Simulation summary

LDA run on BN (space group Fmm2) (remark: doubtful: it includes the strain energy of another functional's geometry) finished: energy relative to the zinc blende structure = 63.65 meV/atom